Computed values

rev-vdW-DF2//r2SCAN+rVV10 gives Si(111) bearing one F per top Si atom, following adsorption of 10.4 F per nm² (1.15 nm² slab cell) (remark: a rebuilt layer, which a real surface needn't reach; r2SCAN+rVV10 missed its lab check on level shifts) a vacuum-level shift ΔE_vac from the unmodified surface, with the slab-interior potential as reference of -0.31 eV.

r2SCAN+rVV10 gives hydroxylated m-ZrO2(-111) (4.5 bridging OH/nm²) after adsorption of 3.0 HCl/nm² (1.33 nm² slab cell) (remark: a rebuilt layer, which a real surface needn't reach) a vacuum-level shift ΔE_vac from the unmodified surface, with the slab-interior potential as reference of 1.02 eV.

r2SCAN+rVV10 predicts that hexagonal 4H-SiC(11-20), initially bare, with Br adsorbed at 1.9 per nm² (1.07 nm² slab cell) (remark: this method missed its lab check on level shifts) has a vacuum-level shift ΔE_vac from the unmodified surface, with the slab-interior potential as reference of 0.04 eV.

r2SCAN+rVV10 predicts that the reconstructed hydroxylated (0001) surface of hexagonal La2O3 with 7.5 of its OH groups per nm² replaced by bromine (1.20 nm² slab cell) (remark: a rebuilt layer, which a real surface needn't reach) has a vacuum-level shift ΔE_vac from the unmodified surface, with the slab-interior potential as reference of 2.05 eV.

rev-vdW-DF2//r2SCAN+rVV10 predicts that OH-terminated a-Al2O3 (rearranged) after substitution of Br for 0.9 OH per nm² (1.11 nm² slab cell) (remark: a rebuilt layer, which a real surface needn't reach; one patch of a glass that a learned potential made) has a vacuum-level shift ΔE_vac from the unmodified surface, with the slab-interior potential as reference of 0.67 eV.

rev-vdW-DF2//r2SCAN+rVV10 predicts that the clean (110) surface of rutile-phase GeO2 following HF adsorption to a coverage of 5.6 molecules/nm² (1.07 nm² slab cell) (remark: sensitive to the slab's thickness) has a vacuum-level shift ΔE_vac from the unmodified surface, with the slab-interior potential as reference of -0.19 eV.

rev-vdW-DF2//r2SCAN+rVV10 gives the (0001) surface of α-quartz SiO2 at 9.7 F nm⁻², after substitution of 1.4 O nm⁻² by 2 F apiece (1.44 nm² slab cell) a vacuum-level shift ΔE_vac from the unmodified surface, with the slab-interior potential as reference of 0.01 eV.